DFT results

NaBa2AgBr6 [R3]; r2SCAN; density ρ: 4.219 g/cm³; ⟨dNN⟩: 2.943 Å; unit-cell parameter a: 7.784 Å; mean interatomic distance between barium and its 6 nearest neighbouring atoms: 3.249 Å
ZnLa2 [P4/mmm]; MACE-MPA-0 (machine-learned potential); volume: 29.9 Å³ per atom
Be2SSe [I-42d]; PBEsol (remark: doubtful); average electron effective mass: 0.35 m_0
LiZn2ScSe4 [I-42m], under 1.5 GPa pressure; PET-OMat-S (machine-learned potential); volume: 24.2 Å³ per atom
RuNiIr [I4mm], on the lattice of RuNiCu; HSE06; electronic density of states near the Fermi level (within about 0.2 eV): 0.776 states/eV per atom; Fermi-surface average of vF: 5.949 10⁵ m/s
ZrHf2B6 [P6/mmm]; r2SCAN; formation enthalpy: -1.07 eV per atom
FrAu3S2 [P-3m1]; PBEsol; calculated band-gap energy: 1.76 eV
BaCaAuP [F-43m]; HSE12s; calculated minimum direct energy gap: 1.282 eV